DFT results

## BiSbO2Te2 [Cmmm, orthorhombic]
r2SCAN results
electronic DOS in a window of about ±0.2 eV centered on the Fermi energy: 0.342 states/eV per atom